compound, case, functional, remark, result
amorphous InGaZnO_x (In/Ga/Zn molar ratio 2/1/2), "O atom (bonded to 1 In and 2 Ga; 3.70 Å from the defect) at interstitial H (charge +1; as a hydroxyl; nearest metals Ga at 2.5 Å, Ga at 2.5 Å, Zn at 2.6 Å, In at 2.7 Å and In at 2.7 Å)", LAK on r²SCAN geometries, such values missed their lab check; a learned potential made the glass; includes a lasting rearrangement of the glass, quadrupole coupling C_Q of ¹⁷O 5.21 MHz
amorphous oxide of In and Ga in the atomic ratio 1:2, "O atom (bonded to 2 In and 2 Ga; 3.68 Å from the defect) at interstitial H (charge +1; as a hydroxyl; nearest metals Ga at 2.4 Å, In at 2.6 Å, Ga at 3.1 Å, Ga at 3.2 Å and In at 3.2 Å)", HSE06 on r²SCAN geometries, such values missed their lab check; a learned potential made the glass; includes a lasting rearrangement of the glass, quadrupole coupling C_Q of ¹⁷O -2.42 MHz
a-Ga₂O₃, "O atom (bonded to 3 Ga; 3.66 Å from the defect) at an O vacancy holding one H (charge -1; as H on metal; the missing O was bonded to 3 Ga; nearest metals Ga at 1.9 Å, Ga at 1.9 Å, Ga at 2.0 Å, Ga at 2.6 Å and Ga at 3.2 Å)", r2SCAN, such values missed their lab check; a learned potential made the glass; metals trap two of the electrons, quadrupole coupling C_Q of ¹⁷O 6.18 MHz; field-gradient asymmetry η 0.16
amorphous In-Zn oxide (In:Zn = 1:3), "O atom (bonded to 4 Zn; 3.44 Å from the defect) at an O vacancy (charge +2; the missing O was bonded to 1 In and 3 Zn; nearest metals Zn at 2.4 Å, In at 2.4 Å, Zn at 2.5 Å, Zn at 2.7 Å and Zn at 2.9 Å)", r2SCAN, such values missed their lab check; a learned potential made the glass, quadrupole coupling C_Q of ¹⁷O -2.14 MHz; field-gradient asymmetry η 0.48
a-InGaZnO₄, "O atom (bonded to 2 In and 1 Ga; 2.86 Å from the defect) at an O vacancy with one H 4.1 Å away (charge -1; as H on metal; the missing O was bonded to 2 Ga and 1 Zn; the metals nearest to the vacant site are In at 2.0 Å, In at 2.1 Å, In at 2.4 Å, Ga at 2.8 Å and Ga at 3.5 Å)", r2SCAN, "such values missed their lab check; a learned potential made the glass; it may ionize in a larger cell; metals trap two of the electrons, and in HSE06 such forms are almost never as stable as charge +1", quadrupole coupling C_Q of ¹⁷O -4.67 MHz; field-gradient asymmetry η 0.64
amorphous oxide of In and Zn in the atomic ratio 5:1, "O atom (bonded to 4 In; 2.73 Å from the defect) at an O vacancy (charge +2; the missing O was bonded to 4 In; nearest metals In at 2.4 Å, In at 2.4 Å, In at 2.5 Å, In at 2.6 Å and Zn at 3.7 Å)", LAK on r²SCAN geometries, such values missed their lab check; a learned potential made the glass, quadrupole coupling C_Q of ¹⁷O -2.17 MHz
amorphous Ga-Zn oxide (Ga:Zn = 2:1), "O atom (bonded to 2 Ga and 1 Zn at 1.84 to 2.05 Å), defect-free, quenched sample 3", r2SCAN, such values missed their lab check; a learned potential made the glass, quadrupole coupling C_Q of ¹⁷O 6.39 MHz; field-gradient asymmetry η 0.48
amorphous InGaZnO_x (In/Ga/Zn molar ratio 3/2/1), "O atom (bonded to 2 In and 1 Ga; 2.62 Å from the defect) at interstitial H (charge -1; as H on metal; nearest metals In at 1.9 Å, In at 1.9 Å, Zn at 2.3 Å, In at 2.7 Å and Ga at 3.3 Å)", LAK on r²SCAN geometries, such values missed their lab check; a learned potential made the glass; usually not the lowest form at this charge, quadrupole coupling C_Q of ¹⁷O 4.02 MHz